Simulation summary

| crystal | system | theory | remark | result |
|---|---|---|---|---|
| HfO₂ (polar orthorhombic, No. 29) doped with Y and Nb on 3.12% and 3.12% of the cation sites respectively | unstressed, one Hf₃₀YNbO₆₄ SQS, uniform polarization inversion, SA-type oxygen displacement across the cation planes, Pbcm structure on the path | r²SCAN | the same calculation in r2SCAN+rVV10 missed its lab check; real films switch at far lower fields | intrinsic coercive field from the path's steepest slope (forward) 19.0 MV/cm; intrinsic coercive field from the path's steepest slope (backward) 19.3 MV/cm |
| a-Al₂O₃ with an OH site density of 7.2 sites/nm² | reaction [C8H17S]* + MoCl5 → Cl* + [C8H17S]MoCl4 at a full inhibitor layer of 1-octanethiol (bound by OctSH + OH* → C8H17S* + H2O; 4.5 per nm²), 1.11 nm² periodic slab, gas held at 10 Pa | transition-state theory on optB88-vdW//r²SCAN+rVV10 | not checked against measurements; one patch of a glass that a learned potential made; the separated products may be too high; the slab has a lower form; with estimated vibrations | log10 of the rate constant of desorption of the gaseous product in s⁻¹ (400 °C) 12.0 |
| the gas-phase protolysis TiBr4 + HCl → TiBr3Cl + HBr | - | ωB97X-D3(BJ) | - | reaction entropy at 298 K and 1 bar 15.2 J/(mol K); zero-point contribution to the reaction enthalpy -0.7 kJ/mol |
| Cr-doped wurtzite AlN with Cr on 25% of cation sites | fully relaxed, single Al₃₆Cr₁₂N₄₈ SQS | HSE | this method missed its lab check | calculated band gap (counting any defect levels) 1.34 eV |